{"compound": "Sr3Sn4Sb", "space_group": "I4/mcm", "system": "neutral Sb-on-Sn antisite, 32-atom cell", "method": "PBEsol", "density of states within about 0.4 eV of the Fermi level [states/eV per atom]": 0.452}